{"formula": "Cu1 Ga5 Se8", "sg": "P-42m", "xc": "an optimally tuned hybrid (PBE-based)", "tuned percentage of short-range HF exchange [%]": 32.1, "spread of the WF selected for tuning [Å²]": 2.35}
{"formula": "Ge1 Sb4 Se7", "sg": "P-3m1", "xc": "an optimally tuned hybrid (PBE-based)", "tuned percentage of short-range HF exchange [%]": 19.4, "spread of the WF selected for tuning [Å²]": 5.36}
{"formula": "Ga1 In2 Te4 Tl1", "sg": "I222", "xc": "an optimally tuned hybrid (PBE-based)", "tuned percentage of short-range HF exchange [%]": 24.7, "spread of the WF selected for tuning [Å²]": 4.08}
{"formula": "Cu2 O2 S2 Sr2 Zn1", "sg": "I4/mmm", "xc": "an optimally tuned hybrid (PBE-based)", "tuned percentage of short-range HF exchange [%]": 26.1, "spread of the WF selected for tuning [Å²]": 0.64}
{"formula": "wurtzite-stannite Cu₂ZnSiSe₄", "xc": "an optimally tuned hybrid (PBE-based)", "tuned percentage of short-range HF exchange [%]": 26.2, "spread of the WF selected for tuning [Å²]": 4.17}
{"formula": "Ag2 Ge1 S1 Se2", "sg": "Cmc2₁", "xc": "an optimally tuned hybrid (PBE-based)", "tuned percentage of short-range HF exchange [%]": 30.6, "spread of the WF selected for tuning [Å²]": 2.34}
{"formula": "CsInF3", "sg": "Fm-3m", "xc": "an optimally tuned hybrid (PBE-based)", "tuned percentage of short-range HF exchange [%]": 49.5, "spread of the WF selected for tuning [Å²]": 6.09}
{"formula": "Al4 Ga1 Sb5", "sg": "Imm2", "xc": "an optimally tuned hybrid (PBE-based)", "tuned percentage of short-range HF exchange [%]": 28.1, "spread of the WF selected for tuning [Å²]": 3.79}
{"formula": "Cd2 Cu1 In1 S4", "sg": "I-4", "xc": "an optimally tuned hybrid (PBE-based)", "tuned percentage of short-range HF exchange [%]": 26.6, "spread of the WF selected for tuning [Å²]": 0.73}
{"formula": "Ba3 Mg1 O9 Ta2", "sg": "P-3m1", "xc": "an optimally tuned hybrid (PBE-based)", "tuned percentage of short-range HF exchange [%]": 24.7, "spread of the WF selected for tuning [Å²]": 1.53}
{"formula": "Be1 Cd3 Te4", "sg": "I-42m", "xc": "an optimally tuned hybrid (PBE-based)", "tuned percentage of short-range HF exchange [%]": 34.5, "spread of the WF selected for tuning [Å²]": 3.38}
{"formula": "TiSnO4", "sg": "Cmmm", "xc": "an optimally tuned hybrid (PBE-based)", "tuned percentage of short-range HF exchange [%]": 21.5, "spread of the WF selected for tuning [Å²]": 1.04}
{"formula": "Al1 Cd1 Sb1 Te1", "sg": "R3m", "xc": "an optimally tuned hybrid (PBE-based)", "tuned percentage of short-range HF exchange [%]": 28.9, "spread of the WF selected for tuning [Å²]": 4.01}
{"formula": "Ga2SiTe", "sg": "I-42d", "xc": "an optimally tuned hybrid (PBE-based)", "tuned percentage of short-range HF exchange [%]": 23.0, "spread of the WF selected for tuning [Å²]": 2.78}
{"formula": "stannite Cu₂ZnGeS₄", "sg": "I-42m", "xc": "an optimally tuned hybrid (PBE-based)", "tuned percentage of short-range HF exchange [%]": 25.3, "spread of the WF selected for tuning [Å²]": 0.80}
{"formula": "Ruddlesden–Popper Ba₃Zr₂O₇", "xc": "an optimally tuned hybrid (PBE-based)", "tuned percentage of short-range HF exchange [%]": 23.9, "spread of the WF selected for tuning [Å²]": 1.73}
{"formula": "NaInS2", "sg": "Pna21", "xc": "an optimally tuned hybrid (PBE-based)", "tuned percentage of short-range HF exchange [%]": 32.0, "spread of the WF selected for tuning [Å²]": 1.96}
{"formula": "Be2 La2 O5", "sg": "C2/c", "xc": "an optimally tuned hybrid (PBE-based)", "tuned percentage of short-range HF exchange [%]": 26.3, "spread of the WF selected for tuning [Å²]": 1.40}